Co2Lu4NiZn in No. 166 / SevenNet-l3i5 (machine-learned potential) / formation energy: -0.35 eV per atom
C8H6S2 in No. 14, -0.75% strain applied along the [001] axis / rVV10 / hole mass (harmonic mean over directions): 4.064 m_e / energy relative to the unstrained cell: -0.023 meV/atom / uniaxial stress, positive in tension: 0.022 GPa
Br2CuFeI2 in No. 5 / r2SCAN+rVV10 / net magnetic moment: 0.00 μB per atom
UPt4Au in F-43m / DFT-r2SCAN / net magnetic moment: 0.28 μB per atom